Calculated properties

When Cd2Zn2Se3Te in R3m is calculated with r2SCAN, the unit-cell parameter a is 4.249 Å and the c-axis lattice parameter is 41.80 Å.
We ran PBEsol on the (110) surface of Y2AuP2O in C2/m (3.8 Å film) and found that its computed minimum direct energy gap is 0.958 eV.
We ran WC on the (001) surface of Ti5Mo in P-1 (6.6 Å film) (remark: doubtful: it includes the strain energy of another functional's geometry) and found that its surface energy γ is 2.09 J m-2.
Measurements on As2S3 (amorphous) find an optical gap of 2.3 eV (absorption edge, glass). We ran rVV10 on arsenic trisulfide (As2S3) in Pnma and found that its computed maximum gap around the Fermi energy is 1.050 eV and its computed energy separation between the highest filled and lowest empty states is 1.050 eV.
We ran r²SCAN+rVV10 on Fe13Co2Ni in P4/mmm and found that its N(E) within ~0.4 eV of EF is 0.479 states/eV per atom, its spin polarization around the Fermi energy is -44.15 % and its maximum site-projected spin moment is 2.886 μB.
When the point defect Pt(Rh) in Rh2PdSb in I4/mmm (on 1 of 16 sublattice sites) is calculated with TM (remark: doubtful: it includes the strain energy of another functional's geometry), the energy of substitution is 0.08 eV.
We ran HSE06 on NbFeNi2(100) surface in I4/mmm (film thickness 3.6 Å) (remark: doubtful) and found that its vacuum work function is 4.19 eV.
When the point defect Cl(O) (next to 2 Cu) in dicalcium cuprate (Ca2CuO3) in Immm (on 1 of 15 sublattice sites) is calculated with r²SCAN+D3(BJ), the N(E) within ~0.4 eV of EF is 0.154 states/eV per atom.
When ScAsS(100) surface in P4/nmm (film thickness 10.9 Å) is calculated with PET-OMat-S (machine-learned potential), the surface energy γ is 0.69 J m-2.
We ran HSE12s+SOC on CsF2 in I4/mmm and found that its N(E) within ~0.4 eV of EF is 0.395 states/eV per atom.
When Ca6CuPtAu in P312 is calculated with PET-MAD-S 1.6 (machine-learned potential), the heat of formation is -0.40 eV per atom.
We ran PBEsol on vanadium at the Os position in Rb2OsF2Br4 in C2/m (on 1 of 4 sublattice sites) and found that its M_tot per cell is 7.048 μB and its maximum site-projected spin moment is 1.069 μB.
We ran OFR2 on the point defect Nb(Ta) in Ta3Zn2N in P4132 (on 1 of 12 sublattice sites) (remark: doubtful: it includes the strain energy of another functional's geometry) and found that its energy of substitution is -0.16 eV.
When the point defect Sn(Al) in SrAlNbO5 in C2/c (on 1 of 4 sublattice sites) is calculated with r²SCAN+D3(BJ)-ATM, the M_tot per cell is 1 μB and the maximum site-projected spin moment is 0.105 μB.
When Sr2CdO3(001) surface in Immm (film thickness 10.4 Å) is calculated with HSE06, the computed energy gap is 2.19 eV.
We ran r2SCAN on the neutral point defect V(K) (4-fold site) in alpha-K3NiO2 (supercell size: 24 atoms, reference: pure elements) and found that its E_form is 0.86 eV.